{"formula": "SrSnZr2O6 (strontium tin zirconium oxide)", "sg": "R3", "case": "under 8 GPa", "xc": "DD-r2SCANH", "computed bandgap energy [eV]": 4.27}
{"formula": "Eu2MgH6 (europium magnesium hydride)", "sg": "P-3m1", "xc": "HSE", "computed bandgap energy [eV]": 1.56}
{"formula": "MgCd2ZnSe4 (magnesium cadmium zinc selenide)", "sg": "P1", "xc": "LC-ωPBE", "computed bandgap energy [eV]": 6.74}
{"formula": "intermetallic Fe2Ni7", "sg": "P-62m", "case": "(10-10)-plane biaxial strain: +2.4%", "xc": "r2SCAN-L", "computed bandgap energy [eV]": 0.00}
{"formula": "PdCs2F3Br", "sg": "Amm2", "case": "(001)-plane biaxial strain: -0.75%", "xc": "HSE12s", "computed bandgap energy [eV]": 3.77}
{"formula": "VCuTe2 (vanadium copper telluride)", "sg": "P21/m", "case": "up-up-down-down magnetic structure", "xc": "HSE", "computed bandgap energy [eV]": 0.00}
{"formula": "intermetallic Au2ZnIn3", "sg": "Pn-3m", "case": "with the lattice vectors of Au2Al3Zn", "xc": "r²SCAN", "computed bandgap energy [eV]": 0.00}
{"formula": "rhombohedral S", "case": "(11-20)-plane biaxial strain: -2.25%", "xc": "GW (G₀W₀@PBEsol)", "computed bandgap energy [eV]": 3.64, "measured": "unstrained S (native sulfur, Fddd): band gap 2.6 eV (approximate)"}
{"formula": "HfNbPtS6 (hafnium niobium platinum sulfide)", "sg": "P3m1", "case": "-1% [11-20] uniaxial strain", "xc": "DFT-LDA", "computed bandgap energy [eV]": 0.00}
{"formula": "Ta6GaAl", "sg": "P-6m2", "xc": "HSE", "computed bandgap energy [eV]": 0.00}
{"formula": "Au2Li2SeS", "sg": "C2/m", "case": "(010) plane strained biaxially by +1%, remaining dimensions unchanged", "xc": "mBJ", "computed bandgap energy [eV]": 1.88}
{"formula": "RbBaP", "sg": "F-43m", "xc": "HSE", "computed bandgap energy [eV]": 1.61}